DFT results

CaGe2P2 (space group R-3m), Sb at the Ge position (Sb_{Ge}), substituted fraction x = 1/14 by rVV10 -> average DOS within approximately ±0.4 eV of the Fermi level 0.194 states/eV per atom